{"compound": "orthorhombic YSc2Au", "space_group": "Cmcm, #63", "method": "r²SCAN", "minimum Sc–Au interatomic distance [Å]": 2.79, "minimum Y–Au interatomic distance [Å]": 3.00}
{"compound": "monoclinic CaMn(SO4)2", "space_group": "C2/m, #12", "method": "HSE", "max abs(m) in Mn atomic spheres [μ_B]": 4.25}
{"compound": "NaLiB2N2H10", "space_group": "P-1", "method": "r²SCAN", "B/G ratio": 2.60, "speed of longitudinal sound waves [km/s]": 4.77, "v_t [km/s]": 2.41, "Debye-averaged speed of sound [km/s]": 2.70, "Debye temperature θ_D [K]": 390, "κ_min [W m⁻¹ K⁻¹]": 1.3}
{"compound": "orthorhombic Ti2Pd2Sn", "space_group": "Cmcm, #63", "method": "r²SCAN", "titanium 3d density of states at the Fermi energy per eV per titanium atom": 0.80, "palladium 4d density of states at the Fermi energy per eV per palladium atom": 0.18, "tin 5s density of states at the Fermi energy per eV per tin atom": 0.023, "tin 5p density of states at the Fermi energy per eV per tin atom": 0.28}